Within r2SCAN, Sr3CdO (space group #123) is found to have a share of the equilibrium shape on {001} of 8.9 %. CaZn2P2 (space group #164) was studied in the study of doping limits (r2SCAN, against HSE06's band edges), where its n-type doping limit below the conduction-band bottom equals 0.119 eV and its p-type doping limit above the valence-band top equals -0.78 eV. Sr2CuSi (space group Amm2) was studied in r2SCAN, where its volume equals 28.1 Å³/atom. Within r2SCAN, Ti4Al2CN (space group #164) is found to have a shear modulus of 123 GPa and a Young's modulus of 291 GPa. When Ti2AlC0.5N0.5 (alloy, MAX phase, hexagonal, P63/mmc) is measured, the shear modulus is 123 GPa and the Young's modulus is 290 GPa. Within RPBE, a (0 1 0) slab of Ag2HgSnSeS3 (space group #8) (remark: relaxed again to a volume 10% larger than its try's) is found to have an adsorption energy of H by RPBE of 0.20 eV. The (100) surface of ZnAlSbTe (space group Pmm2) was studied in r2SCAN, where its surface energy equals 0.43 J/m2. Within r2SCAN, the (010) surface of Ba2Sc2O5 (space group Pbam) is found to have an ionization potential of 4.58 eV. Within HSEsol, Cu7AuIn8Te16 (space group #82) is found to have a calculated band gap of 0.94 eV. An interstitial Zn atom in YZr2N3 (space group #139) was studied in r2SCAN (remark: with one N atom pushed out of its site, with the framework broken), where its binding energy of one added Zn atom equals -6.66 eV. A (1 0 0) slab of ScZr3N4 (space group #221) was studied in r2SCAN, where its surface energy equals 1.54 J/m2. Cu4ZrS4 (space group #121) was studied in HSE06, where its calculated least direct gap equals 3.00 eV, its calculated band gap with spin-orbit coupling equals 2.87 eV, its density equals 4.62 g/cm³ and its energy above competing phases equals 36 meV/atom. Within r2SCAN+rVV10, Ca2Bi2Se5 (space group #164) is found to have a bulk modulus of 38 GPa. The (01-2) surface of AgMg4Ti5O16 (space group P1) was studied in r2SCAN (remark: may be polar), where its surface energy equals 1.03 J/m2. Within r2SCAN, MgTeO4 (space group #63) is found to have a shear modulus of 37 GPa and a Young's modulus of 92 GPa. Within r2SCAN+rVV10, a (1 1 1) slab of Heusler Au2ZrIn (space group #225) is found to have a surface energy of 1.30 J/m2. The (20-21) surface of RhTe (space group P63/mmc) was studied in r2SCAN+rVV10, where its work function equals 4.80 eV.